DFT results

We ran r²SCAN on SiC (space group F-43m) (under negative hydrostatic pressure) (remark: not checked against measurements) and found that its σ_ideal in hydrostatic tension (true stress, first peak) is 40.0 GPa, its nominal mean linear strain at the stress peak is 16 % and its σ_ideal/(3B) is 0.059.
When Al₃Ta (space group I4/mmm) (D0₂₂ structure, hydrostatic tension) is calculated with RPBE (remark: not checked against measurements), the σ_ideal in hydrostatic tension (true stress, first peak) is 21.4 GPa and the nominal mean linear strain at the stress peak is 16 %.